DFT results

- Sn2Te5 in C2/m, (20-1) surface, ending in Te over Te and Sn, from the bulk band edges: HSE06 conduction band minimum below the vacuum level 4.38 eV
- MgZnSe2 in Pmn21, (010) surface, ending in ZnSe over ZnSe, from the bulk band edges: r²SCAN+rVV10 conduction band minimum below the vacuum level 3.88 eV
- Ag3CuO2 in R-3m, (11-20) surface, ending in half a plane of Ag over AgCuO2, from the bulk band edges: HSE06 conduction band minimum below the vacuum level 3.56 eV
- C28H22CuN8O6 in P-1, (101) surface, ending in H (out of CuH6O2) over H (out of H2O), CH (out of C2H3), CN (out of C2N), N, C2H (out of C3H2), half a plane of C, CH, half a plane of C, N, CH (out of C3H2), C2N, C (out of C2N), CH2 (out of C2H3), C, CO, HO (out of H2O), CuH5O2 (out of CuH6O2) and H2O, from the bulk band edges: HSE06 conduction band minimum below the vacuum level 1.95 eV
- Zn3Mo2O9 in P21/m, (100) surface, ending in 2 O over O, Zn and Mo, from the bulk band edges: HSE06 conduction band minimum below the vacuum level 3.62 eV
- ZrSe2S(10-1) slab in P21/m, S-terminated, with 2 Se beneath, from the bulk band edges: r²SCAN+rVV10 conduction band minimum below the vacuum level 4.77 eV
- Sr6Te3SeS2(010) slab in C2/m, Sr2TeS-terminated, with Sr2TeSe beneath, from the bulk band edges: HSE06 conduction band minimum below the vacuum level 2.22 eV
- KBi2CuS4 (potassium bismuth copper sulfide) in Cmc21, (130) face, Cu-terminated, with K beneath, from the bulk band edges: HSE06 conduction band minimum below the vacuum level 3.35 eV
- Ba4Si3Br2(100) slab in P21/c, Br-terminated, with Br beneath, from the bulk band edges: r²SCAN+rVV10 conduction band minimum below the vacuum level 3.44 eV
- orthorhombic SiP2(001) slab in Pnma, P-terminated, with 2 P beneath, from the bulk band edges: r²SCAN+rVV10 conduction band minimum below the vacuum level 4.28 eV
- antifluorite Rb2O(110) slab, terminated by half a plane of Rb2O, with Rb2O beneath, from the bulk band edges: r²SCAN+rVV10 conduction band minimum below the vacuum level 0.40 eV
- C8H4N4O2Pb(001) slab in C2221, terminated by 2 H, with O beneath, from the bulk band edges: r²SCAN+rVV10 conduction band minimum below the vacuum level 2.82 eV
- Zn3Sb4O6F6(110) slab in I-43m, Sb-terminated, with O2F (out of O2F2) and ZnSb2O2 beneath, from the bulk band edges: r2SCAN conduction band minimum below the vacuum level 2.84 eV
- Ba2UO2(PO4)2(20-1) slab in C2/m, Ba-terminated, with O beneath, from the bulk band edges: r2SCAN conduction band minimum below the vacuum level 3.12 eV
- AgOF(001) slab in P-1, terminated by half a plane of O, with half a plane of O and Ag beneath, from the bulk band edges: r2SCAN conduction band minimum below the vacuum level 4.74 eV
- MnCrSnO6 (manganese chromium tin oxide) in P42nm, (100) face, terminated by 2 O, with O beneath, from the bulk band edges: r²SCAN+U conduction band minimum below the vacuum level 6.90 eV
- AgRu(SO4)2(10-1) slab in C2/m, O-terminated, with 3 O beneath, from the bulk band edges: HSE06 conduction band minimum below the vacuum level 5.13 eV
- MnTaO4 (manganese tantalum oxide) in P2/c, (011) face, O-terminated, with Mn beneath, from the bulk band edges: HSE06 conduction band minimum below the vacuum level 4.50 eV
- Cu2O (copper oxide) in Fd-3m, (111) face, terminated by half a plane of Cu, with O beneath, from the bulk band edges: HSE06 conduction band minimum below the vacuum level 2.53 eV [measured: Cu2O (cuprite, Pn-3m): electron affinity = 3.1 eV (300 K, approximate value)]
- CrVO4-type FePO4(112) slab, O-terminated, with O, O and PO beneath, from the bulk band edges: HSE06 conduction band minimum below the vacuum level 5.65 eV
- Ba2MgBiSb (barium magnesium bismuth antimonide) in Cmc21, (100) face, Ba2MgBiSb-terminated, with Ba2MgBiSb beneath, from the bulk band edges: r²SCAN+rVV10 conduction band minimum below the vacuum level 2.81 eV
- chalcopyrite MgSiAs2 in I-42d, (101) surface, ending in half a plane of As over Mg, from the bulk band edges: r2SCAN conduction band minimum below the vacuum level 3.27 eV
- weberite-type Ag2ZnAlF7(001) slab, F-terminated, with 2 F beneath, from the bulk band edges: r2SCAN conduction band minimum below the vacuum level 4.80 eV
- MnSc2TeO8(010) slab in Cmmm, terminated by 2 O, with MnSc2TeO4 beneath, from the bulk band edges: HSE06 conduction band minimum below the vacuum level 6.24 eV
- BaCaCr2O8 in P-3m1, (0001) surface, ending in half a plane of Ba over O, from the bulk band edges: HSE06 conduction band minimum below the vacuum level 2.55 eV
- Zr3GeO8(112) slab in I-42m, terminated by 2 O, with O beneath, from the bulk band edges: r2SCAN conduction band minimum below the vacuum level 3.70 eV
- BiS2 (bismuth sulfide) in P21, (100) face, Bi-terminated, with S beneath, from the bulk band edges: r²SCAN+rVV10 conduction band minimum below the vacuum level 4.06 eV
- MgCd2S3 (magnesium cadmium sulfide) in Cmc21, (100) face, CdS-terminated, with MgS beneath, from the bulk band edges: r2SCAN conduction band minimum below the vacuum level 4.26 eV
- BaCu2GeS4(10-10) slab in P3121, terminated by half a plane of S, with Ge beneath, from the bulk band edges: HSE06 conduction band minimum below the vacuum level 2.93 eV
- Ge7Si25(001) slab in P1, Ge2Si2-terminated, with 4 Si beneath, from the bulk band edges: HSE06 conduction band minimum below the vacuum level 3.97 eV
- CdZnTe2 (cadmium zinc telluride) in Cm, (11-1) face, CdZnTe2-terminated, with CdZnTe2 beneath, from the bulk band edges: HSE06 conduction band minimum below the vacuum level 3.85 eV
- CrH16C8O2Br2(001) slab in P-1, terminated by half a plane of H, with half a plane of H and C beneath, from the bulk band edges: r²SCAN+rVV10 conduction band minimum below the vacuum level 1.54 eV